Computed values

Within DFT-LDA, SnGeS2Se2 [Pm] (+2.4% uniaxial strain along [001], other dimensions held) is found to have a lowest zone-centre optic mode frequency (negative when imaginary) of 75.04 1/cm.
Zr3MoSi4 [Pm] was studied in MACE-MPA-0 (machine-learned potential), where its lowest zone-centre optic mode frequency (negative when imaginary) equals 115.7 1/cm.
CdHgTe2 [R3m] was studied in Stillinger-Weber (force field), where its lowest zone-centre optic mode frequency (negative when imaginary) equals 45.35 1/cm.
Within r2SCAN meta-GGA, chalcopyrite CdSiAs2 [I-42d] (+4.5% biaxial strain in the (001) plane) is found to have a lowest zone-centre optic mode frequency (negative when imaginary) of 51.63 1/cm.
Within r2SCAN+rVV10, graphite (C) [P63/mmc] (-0.5% biaxial strain in the (0001) plane) is found to have a lowest zone-centre optic mode frequency (negative when imaginary) of 48.36 1/cm.
La3YC [Pm-3m] was studied in PET-MAD-S 1.6 (machine-learned potential), where its lowest zone-centre optic mode frequency (negative when imaginary) equals 62.15 1/cm.
Within DFT (PBE), AlB2-type yttrium diboride is found to have a lowest zone-centre optic mode frequency (negative when imaginary) of 353.2 1/cm.
C11b molybdenum digermanide (-0.5% biaxial strain in the (001) plane) was studied in PET-MAD-S 1.6 (machine-learned potential), where its lowest zone-centre optic mode frequency (negative when imaginary) equals 185.9 1/cm.
cubic SrTiO3 [Pm-3m] was studied in DFT (PBE), where its lowest zone-centre optic mode frequency (negative when imaginary) equals -139.0 1/cm.
tetragonal zirconium oxide sulfide (+2% biaxial strain in the (001) plane, other dimensions held) was studied in DFT-LDA, where its lowest zone-centre optic mode frequency (negative when imaginary) equals 166.0 1/cm.
Zn3S2Te [I-4m2] (-4.5% biaxial strain in the (001) plane) was studied in DFT (PBE), where its lowest zone-centre optic mode frequency (negative when imaginary) equals 55.60 1/cm.
zinc aluminum selenide [I-4] (-1% uniaxial strain along [001]) was studied in DFT (PBE), where its lowest zone-centre optic mode frequency (negative when imaginary) equals 80.48 1/cm.